HSE predicts that ordered MnSe0.125Te0.875 (P3m1) (remark: not the ground state; without LO-TO splitting) has a highest zone-center phonon of 229 cm-1. r²SCAN predicts that Rb2Zn2OS2 (C2/m) has a volume of 22.0 Å³/atom. MACE-MPA-0 (machine-learned potential) predicts that TiNiGe (Pnma) (remark: without LO-TO splitting) has a highest zone-center phonon of 283 cm-1. LAK predicts that BeAg2SiTe4 (I-4) has a volume of 29.8 Å³/atom. MACE-MPA-0 (machine-learned potential) gives Ta2Co2Ir3Rh (Fmmm) a bulk modulus of 317 GPa. PET-OMAD-S (machine-learned potential) gives Ta3AlC (Cmcm) a volume of 14.6 Å³/atom. r²SCAN predicts that BaPtSO6 (P312) has a formation energy of -1.43 eV/atom. G0W0+BSE predicts that Ca2BiSbO6 (R-3) has a binding energy of the lowest direct exciton of 0.508 eV, an energy of the lowest bright exciton of 3.763 eV and a refractive index at 589 nm with excitons of 2.250. r²SCAN gives Ba2SrRuO6 (R-3) (remark: not the ground state) a volume of 15.5 Å³/atom. BEEF-vdW gives MgAg2SnS4 (I-4) a formation energy of -0.62 eV/atom. HSE predicts that MoRh (P4/mmm) (remark: without LO-TO splitting) has a highest zone-center phonon of 194 cm-1. r²SCAN+D3(BJ)-ATM predicts that chalcopyrite MgSiAs2 (I-42d) (at 2 GPa) (remark: without LO-TO splitting) has a highest zone-center phonon of 411 cm-1.